[r2SCAN meta-GGA] Pd8Ge2S (C2/m): electron occupation of the 4d subshell per palladium atom = 9.3, barycentre of the filled part of the Pd 4d band referenced to the Fermi energy = -3.01 eV, electron occupation of the 4s subshell per germanium atom = 1.4, barycentre of the filled part of the Ge 4s band referenced to the Fermi energy = -9.68 eV, electron occupation of the 4p subshell per germanium atom = 2.7, barycentre of the filled part of the Ge 4p band referenced to the Fermi energy = -4.45 eV
[r2SCAN meta-GGA] TiAs₂O₇ (#14): electron occupation of the 2p subshell per oxygen atom = 4.9, barycentre of the filled part of the O 2p band referenced to the valence band edge E_v = -2.20 eV
[r2SCAN meta-GGA] ZrTiCo₂Ir₂Zn₂ (#115): electron occupation of the 5d subshell per iridium atom = 8.2, barycentre of the filled part of the Ir 5d band referenced to the Fermi energy = -2.95 eV, electron occupation of the 3d subshell per zinc atom = 9.9, barycentre of the filled part of the Zn 3d band referenced to the Fermi energy = -7.02 eV
[r2SCAN+rVV10] InSnO2F (P4mm): electron occupation of the 5p subshell per tin atom = 1.1, barycentre of the filled part of the Sn 5p band referenced to the valence band edge E_v = -2.80 eV, electron occupation of the 2p subshell per oxygen atom = 4.9, barycentre of the filled part of the O 2p band referenced to the valence band edge E_v = -3.32 eV, electron occupation of the 2p subshell per fluorine atom = 5.6, barycentre of the filled part of the F 2p band referenced to the valence band edge E_v = -4.43 eV
[r2SCAN meta-GGA] Sr₈Ag₂Au (#12): electron occupation of the 4d subshell per silver atom = 9.9, barycentre of the filled part of the Ag 4d band referenced to the Fermi energy = -5.10 eV, electron occupation of the 5d subshell per gold atom = 9.9, barycentre of the filled part of the Au 5d band referenced to the Fermi energy = -5.08 eV
[r2SCAN+rVV10] C₇H₆BrNO (#14): electron occupation of the 2p subshell per nitrogen atom = 3.2, barycentre of the filled part of the N 2p band referenced to the valence band edge E_v = -4.44 eV, electron occupation of the 4p subshell per bromine atom = 5.0, barycentre of the filled part of the Br 4p band referenced to the valence band edge E_v = -2.47 eV
[r2SCAN+rVV10] NaAgThBr₆ (#102): electron occupation of the 4d subshell per silver atom = 9.9, barycentre of the filled part of the Ag 4d band referenced to the valence band edge E_v = -1.76 eV, electron occupation of the 6d subshell per thorium atom = 2.1, electron occupation of the 5f subshell per thorium atom = 0.6, barycentre of the filled part of the Th 5f band referenced to the valence band edge E_v = -1.41 eV, electron occupation of the 4p subshell per bromine atom = 5.4
[r2SCAN+rVV10] Cd3AsIBr2 (Pm): electron occupation of the 5p subshell per iodine atom = 5.5, barycentre of the filled part of the I 5p band referenced to the valence band edge E_v = -2.24 eV, electron occupation of the 4p subshell per bromine atom = 5.7, barycentre of the filled part of the Br 4p band referenced to the valence band edge E_v = -2.97 eV
[r2SCAN meta-GGA] Sr₂Au₂Al (#12): electron occupation of the 5d subshell per gold atom = 9.8, barycentre of the filled part of the Au 5d band referenced to the Fermi energy = -4.90 eV, electron occupation of the 3p subshell per aluminum atom = 2.7, barycentre of the filled part of the Al 3p band referenced to the Fermi energy = -2.64 eV
[r2SCAN meta-GGA] ZrCoAs (#62): electron occupation of the 4d subshell per zirconium atom = 3.3, barycentre of the filled part of the Zr 4d band referenced to the Fermi energy = -2.97 eV, electron occupation of the 3d subshell per cobalt atom = 8.0, barycentre of the filled part of the Co 3d band referenced to the Fermi energy = -1.92 eV, electron occupation of the 4s subshell per arsenic atom = 1.5, barycentre of the filled part of the As 4s band referenced to the Fermi energy = -12.64 eV
[r2SCAN meta-GGA] Hf₃Cu₂Zn₉ (#71): electron occupation of the 5d subshell per hafnium atom = 3.7, barycentre of the filled part of the Hf 5d band referenced to the Fermi energy = -2.12 eV, electron occupation of the 3d subshell per copper atom = 9.8, barycentre of the filled part of the Cu 3d band referenced to the Fermi energy = -3.41 eV, electron occupation of the 3d subshell per zinc atom = 9.9, barycentre of the filled part of the Zn 3d band referenced to the Fermi energy = -7.52 eV
[r2SCAN+U] Rb₂KPu₃O₁₂ (#166): electron occupation of the 4p subshell per rubidium atom = 6.0, barycentre of the filled part of the Rb 4p band referenced to the valence band edge E_v = -8.98 eV, electron occupation of the 3p subshell per potassium atom = 6.0, barycentre of the filled part of the K 3p band referenced to the valence band edge E_v = -11.59 eV, electron occupation of the 6d subshell per plutonium atom = 1.6, barycentre of the filled part of the Pu 6d band referenced to the valence band edge E_v = -3.40 eV
[r2SCAN meta-GGA] LaMnN3 (P-1): electron occupation of the 2p subshell per nitrogen atom = 3.7, barycentre of the filled part of the N 2p band referenced to the valence band edge E_v = -4.71 eV
[r2SCAN meta-GGA] Ta₂Mn (#63): electron occupation of the 5d subshell per tantalum atom = 4.0, barycentre of the filled part of the Ta 5d band referenced to the Fermi energy = -2.42 eV, electron occupation of the 3d subshell per manganese atom = 5.9, barycentre of the filled part of the Mn 3d band referenced to the Fermi energy = -1.79 eV
[r2SCAN+U] MgMnSnF6 (P312): electron occupation of the 2p subshell per fluorine atom = 5.7, barycentre of the filled part of the F 2p band referenced to the valence band edge E_v = -4.67 eV
[r2SCAN meta-GGA] VMn₂Ga₅ (#139): electron occupation of the 3d subshell per vanadium atom = 4.0, barycentre of the filled part of the V 3d band referenced to the Fermi energy = -1.47 eV, electron occupation of the 3d subshell per manganese atom = 5.8, barycentre of the filled part of the Mn 3d band referenced to the Fermi energy = -2.57 eV, electron occupation of the 4s subshell per gallium atom = 1.1, barycentre of the filled part of the Ga 4s band referenced to the Fermi energy = -7.07 eV
[r2SCAN+rVV10] Cs₂Au₂SeS (#38): electron occupation of the 3p subshell per sulfur atom = 4.9, barycentre of the filled part of the S 3p band referenced to the valence band edge E_v = -2.64 eV
[r2SCAN+rVV10] K₂SnSbH (#11): electron occupation of the 3p subshell per potassium atom = 6.0, barycentre of the filled part of the K 3p band referenced to the valence band edge E_v = -14.97 eV, electron occupation of the 5s subshell per tin atom = 1.6, barycentre of the filled part of the Sn 5s band referenced to the valence band edge E_v = -7.11 eV, electron occupation of the 5p subshell per tin atom = 2.7, barycentre of the filled part of the Sn 5p band referenced to the valence band edge E_v = -2.74 eV
[r2SCAN meta-GGA] Pd₆Zn₂Bi (#12): electron occupation of the 6p subshell per bismuth atom = 3.2, barycentre of the filled part of the Bi 6p band referenced to the Fermi energy = -3.98 eV
[r2SCAN meta-GGA] Ti2BiSb (Pbcm): electron occupation of the 3d subshell per titanium atom = 2.9, barycentre of the filled part of the Ti 3d band referenced to the Fermi energy = -1.78 eV, electron occupation of the 6s subshell per bismuth atom = 1.7, barycentre of the filled part of the Bi 6s band referenced to the Fermi energy = -11.34 eV, electron occupation of the 6p subshell per bismuth atom = 3.7, barycentre of the filled part of the Bi 6p band referenced to the Fermi energy = -2.91 eV
[r2SCAN meta-GGA] ZnGa₃Al₂ (#2): electron occupation of the 3d subshell per zinc atom = 9.9, barycentre of the filled part of the Zn 3d band referenced to the Fermi energy = -7.84 eV, electron occupation of the 4s subshell per gallium atom = 1.2, barycentre of the filled part of the Ga 4s band referenced to the Fermi energy = -5.84 eV, electron occupation of the 4p subshell per gallium atom = 2.2, barycentre of the filled part of the Ga 4p band referenced to the Fermi energy = -4.17 eV
[r2SCAN meta-GGA] K2AuPO4 (P21/m): electron occupation of the 2p subshell per oxygen atom = 5.1, barycentre of the filled part of the O 2p band referenced to the valence band edge E_v = -4.29 eV
[r2SCAN meta-GGA] Sc2MnGe2 (C2/m): electron occupation of the 4p subshell per germanium atom = 3.3, barycentre of the filled part of the Ge 4p band referenced to the Fermi energy = -3.22 eV
[r2SCAN meta-GGA] VPd₇ (#139): electron occupation of the 3d subshell per vanadium atom = 3.6, barycentre of the filled part of the V 3d band referenced to the Fermi energy = -2.11 eV, electron occupation of the 4d subshell per palladium atom = 9.3, barycentre of the filled part of the Pd 4d band referenced to the Fermi energy = -2.77 eV
[r2SCAN+U] CeBrCl2 (P21/m): electron occupation of the 5d subshell per cerium atom = 1.5, electron occupation of the 4f subshell per cerium atom = 1.2, barycentre of the filled part of the Ce 4f band referenced to the valence band edge E_v = -0.18 eV, electron occupation of the 4p subshell per bromine atom = 5.3, barycentre of the filled part of the Br 4p band referenced to the valence band edge E_v = -2.06 eV, electron occupation of the 3p subshell per chlorine atom = 5.4
[r2SCAN meta-GGA] Ca₂Rh₃Ir₂B₄ (#69): electron occupation of the 4d subshell per rhodium atom = 8.3, barycentre of the filled part of the Rh 4d band referenced to the Fermi energy = -2.73 eV, electron occupation of the 5d subshell per iridium atom = 7.9, barycentre of the filled part of the Ir 5d band referenced to the Fermi energy = -3.81 eV, electron occupation of the 2p subshell per boron atom = 2.5, barycentre of the filled part of the B 2p band referenced to the Fermi energy = -4.00 eV
[r2SCAN+rVV10] K₂AuSb (#63): electron occupation of the 5p subshell per antimony atom = 4.4, barycentre of the filled part of the Sb 5p band referenced to the valence band edge E_v = -1.41 eV
[r2SCAN meta-GGA] Sc₂Rh₄ZnIn (#166): electron occupation of the 3d subshell per scandium atom = 1.8, barycentre of the filled part of the Sc 3d band referenced to the Fermi energy = -2.42 eV, electron occupation of the 4d subshell per rhodium atom = 8.5, barycentre of the filled part of the Rh 4d band referenced to the Fermi energy = -2.22 eV, electron occupation of the 3d subshell per zinc atom = 10, barycentre of the filled part of the Zn 3d band referenced to the Fermi energy = -6.67 eV
[r2SCAN meta-GGA] Hf₂Ga₃ (#43): electron occupation of the 5d subshell per hafnium atom = 3.1, barycentre of the filled part of the Hf 5d band referenced to the Fermi energy = -2.05 eV, electron occupation of the 4s subshell per gallium atom = 1.0, barycentre of the filled part of the Ga 4s band referenced to the Fermi energy = -6.90 eV, electron occupation of the 4p subshell per gallium atom = 2.2, barycentre of the filled part of the Ga 4p band referenced to the Fermi energy = -3.51 eV
[r2SCAN meta-GGA] Mn₂Rh₉Cu (#123): electron occupation of the 3d subshell per manganese atom = 5.5, barycentre of the filled part of the Mn 3d band referenced to the Fermi energy = -2.76 eV, electron occupation of the 4d subshell per rhodium atom = 8.3, barycentre of the filled part of the Rh 4d band referenced to the Fermi energy = -2.76 eV, electron occupation of the 3d subshell per copper atom = 9.7, barycentre of the filled part of the Cu 3d band referenced to the Fermi energy = -2.67 eV
[r2SCAN+rVV10] Rb₂KHg₂Cl₇ (#139): electron occupation of the 3p subshell per chlorine atom = 5.7, barycentre of the filled part of the Cl 3p band referenced to the valence band edge E_v = -1.92 eV
[r2SCAN meta-GGA] Ba₄Ce₃O₁₀ (#139): electron occupation of the 5p subshell per barium atom = 5.9, barycentre of the filled part of the Ba 5p band referenced to the valence band edge E_v = -11.40 eV, electron occupation of the 5d subshell per cerium atom = 1.6, barycentre of the filled part of the Ce 5d band referenced to the valence band edge E_v = -2.40 eV, electron occupation of the 4f subshell per cerium atom = 0.9, barycentre of the filled part of the Ce 4f band referenced to the valence band edge E_v = -0.97 eV